CH3CH2OH adsorbed on Mo(110) precovered with 2.3 (EtCp) per nm², 1.75 nm² cell
functional: optB88-vdW//rev-vdW-DF2
remark: the same calculation in rev-vdW-DF2 missed its lab check on clean surfaces
adsorption energy (negative if bound): -0.58 eV

AlI3 adsorbed on Al/Rh-terminated RhAl(110) precovered with 15.8 Al per nm², 1.01 nm² cell
functional: RPBE//rev-vdW-DF2
remark: the same calculation in rev-vdW-DF2 missed its lab check on clean surfaces; the surface itself rearranges
adsorption energy (negative if bound): -1.35 eV

CH3CH(CH3)NH2 adsorbed on Al/Cu-terminated θ-CuAl2(101)
functional: RPBE//rev-vdW-DF2
remark: the same calculation in rev-vdW-DF2 missed its lab check
adsorption energy (negative if bound): -0.51 eV
formation energy (against CH4(g), NH3(g) and H2(g)): 2.05 eV

incoming I atom adsorbed on Ru(0001) with 2.0 CH2CHCHCH2 per nm² already on the surface, A = 1.02 nm²
functional: RPBE//rev-vdW-DF2
remark: the same calculation in rev-vdW-DF2 missed its lab check on clean surfaces
adsorption energy (negative if bound): -2.90 eV
change in adsorption energy from the clean surface (positive if weaker): 0.08 eV

CO on AlN(10-10) with each top-layer Al capped by one F and each top-layer N by one H, molecular adsorption, coverage 1.08 nm⁻²
functional: r2SCAN+rVV10
remark: not checked against measurements
adsorption energy (negative if bound): -0.26 eV

ScCl3/ScSi(010) (Sc/Si-terminated, axis convention c < a < b)
functional: r2SCAN+rVV10//rev-vdW-DF2
remark: the same calculation in rev-vdW-DF2 missed its lab check
adsorption energy (negative if bound): -4.23 eV
formation energy (against Sc(s), HCl(g) and H2(g)): -8.76 eV

PtF6 adsorbed on Si-terminated PtSi(011) (axes b < a < c) precovered with 5.1 F per nm², 1.58 nm² cell
functional: r2SCAN+rVV10//rev-vdW-DF2
remark: the same calculation in rev-vdW-DF2 missed its lab check on clean surfaces; the surface itself rearranges; an adsorbed state may be short-lived
adsorption energy (negative if bound): -4.76 eV

AlH3(N(CH3)3) adsorbed on Al-terminated RuAl(100) precovered with 3.1 (Cp) per nm², A = 1.61 nm²
functional: r2SCAN+rVV10//rev-vdW-DF2
remark: the same calculation in rev-vdW-DF2 missed its lab check on clean surfaces
adsorption energy (negative if bound): -1.38 eV

cyclo[CH(SiCl3)CHCHCHCH]/C54-TiSi2(131), Si/Ti termination, axes a < b < c
functional: r2SCAN+rVV10//rev-vdW-DF2
remark: the same calculation in rev-vdW-DF2 missed its lab check; some starts fell apart, so it may be short-lived
adsorption energy (negative if bound): -1.91 eV
formation energy (against HCl(g), SiH4(g), CH4(g) and H2(g)): 2.17 eV

(CH3)3CNH2 adsorbed on Ir(111) precovered with 1.9 (EtCp) per nm², 1.61 nm² cell
functional: optB88-vdW//rev-vdW-DF2
remark: the same calculation in rev-vdW-DF2 missed its lab check on clean surfaces
adsorption energy (negative if bound): -1.47 eV

AlH2(EtCp) adsorbed on Al-terminated NiAl(100)
functional: optB88-vdW//rev-vdW-DF2
remark: the same calculation in rev-vdW-DF2 missed its lab check; an adsorbate's ring lies on the surface, and has nearly left its metal
adsorption energy (negative if bound): -3.52 eV
formation energy (against Al(s), CH4(g) and H2(g)): 4.02 eV

C2H6 adsorbed on amorphous Al2O3 with 7.2 F per nm², coverage 0.90 per nm², intact
functional: HSE06-D3//r2SCAN+rVV10
remark: not checked against measurements; one small patch, and a learned potential made the glass; the surface is metastable, as it has a lower form
adsorption energy (negative if bound): -0.37 eV

Hhfac adsorbed on Al/Cu-terminated η2-CuAl(001) (axes b < c < a), Hhfac: hexafluoroacetylacetone (enol)
functional: optB88-vdW//rev-vdW-DF2
remark: the same calculation in rev-vdW-DF2 missed its lab check
adsorption energy (negative if bound): -3.22 eV
formation energy (against H2O(g), CH4(g), HF(g) and H2(g)): 6.33 eV

SiH(NMe2)3 adsorbed on hydroxylated wurtzite ZnO(0001), with 5.6 bridging OH per nm², molecular adsorption, coverage 0.92 nm⁻²
functional: r2SCAN+rVV10
remark: not checked against measurements; the slab has an unscreened polarization field; a bond of the surface opens
adsorption energy (negative if bound): -1.77 eV

Si2H6/NiSi(111) adsorption system (Ni/Si-terminated, 2.6 PF3/nm² preadsorbed), A = 1.16 nm²
functional: RPBE//rev-vdW-DF2
remark: the same calculation in rev-vdW-DF2 missed its lab check on clean surfaces
adsorption energy (negative if bound): 0.35 eV

SiH4 adsorbed on Ru/Si-terminated CsCl-type RuSi(110) precovered with 2.1 tmm per nm², 0.97 nm² cell, tmm: trimethylenemethane
functional: RPBE//rev-vdW-DF2
remark: the same calculation in rev-vdW-DF2 missed its lab check on clean surfaces; it may split as it lands
adsorption energy (negative if bound): -0.91 eV

PH3 adsorption on the bare tetragonal-phase SrTiO3(001) slab, TiO2 termination, molecular adsorption, coverage 0.83 nm⁻²
functional: ωB97M-V//r2SCAN+rVV10
remark: not checked against measurements; the real surface's reconstruction is left out
adsorption energy (negative if bound): -0.68 eV

N2 adsorbed on bare rutile TiO2(110), coverage 0.87 per nm², intact
functional: HSE06-D3//r2SCAN+rVV10
remark: depends on the slab's thickness
adsorption energy (negative if bound): -0.38 eV

Si2H6 adsorbed on Si-terminated NiSi2(111) precovered with 8.7 Cl per nm², 1.15 nm² cell
functional: optB88-vdW//rev-vdW-DF2
remark: the same calculation in rev-vdW-DF2 missed its lab check on clean surfaces; the surface itself rearranges
adsorption energy (negative if bound): -0.37 eV
change in adsorption energy from the clean surface (positive if weaker): 0.07 eV

NH2 adsorbed on germanium (100)-(2×1) with one SH and one H on every dimer, the SH groups lined up on the same side of the row, molecular adsorption, coverage 0.78 nm⁻²
functional: RPBE-D3//r2SCAN+rVV10
remark: not checked against measurements; at best metastable, as a reacted form is lower in r2SCAN+rVV10; a bond of the surface opens
adsorption energy (negative if bound): -1.54 eV

SiH2I2 adsorbed on Si-terminated tetragonal MoSi2(112) precovered with 1.8 C6H6 per nm², A = 1.65 nm²
functional: RPBE//rev-vdW-DF2
remark: the same calculation in rev-vdW-DF2 missed its lab check on clean surfaces
adsorption energy (negative if bound): 0.42 eV

Br adatom on Si-terminated NbSi2(10-12) at an Si precoverage of 15.6 nm⁻², A = 1.53 nm²
functional: r2SCAN+rVV10//rev-vdW-DF2
remark: the same calculation in rev-vdW-DF2 missed its lab check on clean surfaces; the surface itself rearranges; the layer rearranges into a lower form than its reference; an adsorbed state may be short-lived; the layer has a lower arrangement that the search missed; the layer is metastable
adsorption energy (negative if bound): -3.41 eV
change in adsorption energy from the clean surface (positive if weaker): -0.04 eV

CH3 adsorbed on Al/Sc-terminated Al3Sc(111) precovered with 8.6 Br per nm², 1.16 nm² cell
functional: optB88-vdW//rev-vdW-DF2
remark: the same calculation in rev-vdW-DF2 missed its lab check on clean surfaces
adsorption energy (negative if bound): -1.23 eV
change in adsorption energy from the clean surface (positive if weaker): 0.92 eV

SiH2Cl2/Mo3Si(110) (Si-terminated, Si precoverage 8.9 nm⁻²), A = 1.35 nm²
functional: rev-vdW-DF2
remark: this method missed its lab check on clean surfaces
adsorption energy (negative if bound): -0.44 eV

IrCl(CO)3* on Al/Ir-terminated IrAl(110) precovered with 3.9 Al*/nm², A = 1.02 nm²
functional: RPBE//rev-vdW-DF2
remark: the same calculation in rev-vdW-DF2 missed its lab check on clean surfaces; an adsorbed state may be short-lived; it may split as it lands
adsorption energy (negative if bound): -2.05 eV

octafluorocyclobutane adsorbed on hydroxylated rutile SnO2(110), with 4.7 terminal OH and 4.7 bridging OH per nm², molecular adsorption, coverage 0.78 nm⁻²
functional: ωB97M-V//r2SCAN+rVV10
remark: not checked against measurements; depends on the slab's thickness
adsorption energy (negative if bound): -0.47 eV

NH-precovered Rh(111) (5.7 NH per nm²) with adsorbed RhH(PF3)4, A = 1.57 nm²
functional: RPBE//rev-vdW-DF2
remark: the same calculation in rev-vdW-DF2 missed its lab check on clean surfaces; an adsorbed state may be short-lived
adsorption energy (negative if bound): 1.98 eV

methanol adsorbed on clean Nb(110), molecular adsorption, coverage 0.81 nm⁻²
functional: vdW-DF2
remark: the same calculation in r2SCAN+rVV10 missed its lab check; at best metastable, as a reacted form is lower in r2SCAN+rVV10
adsorption energy (negative if bound): -0.69 eV

Mo(CO)6(ads) on freestanding ML-WS2, molecular adsorption, coverage 0.72 nm⁻²
functional: r2SCAN+rVV10
remark: not checked against measurements
adsorption energy (negative if bound): -0.37 eV

AlMe2(OiPr) adsorbed on GaN(0001), with NH2 on three in four of the top Ga atoms and NH3 on the rest, molecular adsorption, coverage 0.95 nm⁻²
functional: RPBE-D3//r2SCAN+rVV10
remark: not checked against measurements; the slab has an unscreened polarization field; counts from the monomer, though the vapour can be largely dimers
adsorption energy (negative if bound): -1.28 eV

AlH(CH3)2 adsorbed on Al-terminated Al3Ta(110) precovered with 17.2 F per nm², 1.4 nm² cell
functional: rev-vdW-DF2
remark: this method missed its lab check on clean surfaces; the surface itself rearranges; an adsorbed state may be short-lived; it may split as it lands; the layer has a lower arrangement that the search missed; may include a further rebuilding of the surface; the layer is metastable
adsorption energy (negative if bound): -0.34 eV

SiH3(NMe2) adsorbed on hydroxylated monoclinic ZrO2(001), with 7.5 bridging OH per nm², molecular adsorption, coverage 0.93 nm⁻²
functional: ωB97M-V//r2SCAN+rVV10
remark: not checked against measurements; at best metastable, as a reacted form is lower in r2SCAN+rVV10
adsorption energy (negative if bound): -0.87 eV